First-principles data

- gas-phase dissociative electron attachment e⁻ + Mo(NtBu)Br → MoBr⁻ + NtBu: CCSD(T)//ωB97X-D3(BJ) (remark: not checked against measurements; some of this molecule's thresholds have a large triples correction) 0 K thermochemical threshold energy 3.57 eV
- the gas-phase dissociative electron attachment e⁻ + InMe(OSiMe3) → InMe + OSiMe3⁻: CCSD(T)//ωB97X-D3(BJ) (remark: not checked against measurements) 0 K thermochemical threshold energy -0.31 eV
- gas-phase dissociative ionization e⁻ + CoCp(NCMe) → CoCp⁺ + MeCN + 2 e⁻, NCMe: acetonitrile: PBE0-D3(BJ)//ωB97X-D3(BJ) (remark: not checked against measurements; a ground state's spin is unsure) 0 K thermochemical threshold energy 8.21 eV
- the gas-phase dissociative electron attachment e⁻ + TaF4(NH2) → TaF4 + NH2⁻: CCSD(T)//ωB97X-D3(BJ) (remark: not checked against measurements) 0 K thermochemical threshold energy 3.50 eV
- gas-phase dissociative electron attachment e⁻ + SbCl2(NEtMe) → SbCl(NEtMe)⁻ + Cl: CCSD(T)//ωB97X-D3(BJ) (remark: not checked against measurements) 0 K thermochemical threshold energy 1.91 eV
- gas-phase ion-pair formation e⁻ + CoCp(py) → Co(py)⁺ + Cp⁻ + e⁻, py: pyridine: r2SCAN-D4//ωB97X-D3(BJ) (remark: not checked against measurements) 0 K thermochemical threshold energy 7.82 eV
- gas-phase ion-pair formation e⁻ + MoCl2(NMe2) → MoCl2⁻ + NMe2⁺ (rearranged) + e⁻: PBE0-D3(BJ)//ωB97X-D3(BJ) (remark: not checked against measurements) 0 K thermochemical threshold energy 6.83 eV
- gas-phase dissociative ionization e⁻ + Zr(OMe)4(NHMe2) → Zr(OMe)3(NHMe2) + OCH3⁺ (rearranged) + 2 e⁻: PBE0-D3(BJ)//ωB97X-D3(BJ) (remark: not checked against measurements) 0 K thermochemical threshold energy 11.97 eV
- gas-phase ion-pair formation e⁻ + BCl2(NMe2) → BCl2⁻ + NMe2⁺ (rearranged) + e⁻: B2GP-PLYP-D3(BJ)//ωB97X-D3(BJ) (remark: not checked against measurements) 0 K thermochemical threshold energy 9.85 eV
- gas-phase dissociative ionization e⁻ + CrO2(OH)(OiPr) → CrO(OH)(OiPr) + O⁺ + 2 e⁻: PBE0-D3(BJ)//ωB97X-D3(BJ) (remark: not checked against measurements; the double hybrid and the other functionals disagree) 0 K thermochemical threshold energy 17.93 eV
- gas-phase dissociative ionization e⁻ + GaBr3(SMe2) → GaBr2(SMe2)⁺ + Br + 2 e⁻: CCSD(T)//ωB97X-D3(BJ) (remark: not checked against measurements) 0 K thermochemical threshold energy 10.14 eV
- the gas-phase dissociative electron attachment e⁻ + NbCl5(PMe3) → NbCl5⁻ + PMe3: ωB97M-V//ωB97X-D3(BJ) (remark: not checked against measurements; far from the other functionals) 0 K thermochemical threshold energy -2.10 eV